formula  space group  case  functional  remark  result
MgCdSe2  I-42d  -  DFT (PBEsol)  -  mean electron effective mass 0.14 m_e
Ca2PdIrIn  Pmmm  periodic 1/1 multilayer  SCAN  -  calculated band gap 0.00 eV
HfCoB3  Cmcm  -  r2SCAN meta-GGA  -  volume 9.1 Å³/atom
chalcopyrite CuGaS2  I-42d  -  r2SCAN meta-GGA  -  median energy of the optical transitions 5.787 eV
3R-AgGaO2  -  -  DFT-LDA  doubtful: it includes the strain energy of another functional's geometry  formation energy -1.59 eV/atom
Ag2SnAsSe2S2  P1  periodic 1/1 multilayer  r2SCAN meta-GGA  -  volume 22.2 Å³/atom
AgAu  P4/nmm  periodic 4/4 multilayer  PBEsol+D3  -  density of states within about 0.4 eV of the Fermi level 0.271 states/eV per atom
Cs2CeI5Br  Cm  -  MACE-MPA-0+D3(BJ) (machine-learned potential)  -  volume 44.9 Å³/atom